First-principles data

## CsTlO [C2/m]
r2SCAN + spin-orbit coupling results
energy separation of the spin-split valence bands: 0.00 meV
coefficient α of the SOC-induced valence-band spin splitting: 0.00 eV Å
spin-orbit-induced spin splitting in the conduction band: 0.00 meV
spin-splitting parameter α of the conduction band: 0.00 eV Å

## AgZn2AlS4 [I-42m]
r2SCAN + spin-orbit coupling results
energy separation of the spin-split valence bands: 0.00 meV
spin-orbit-induced spin splitting in the conduction band: 0.00 meV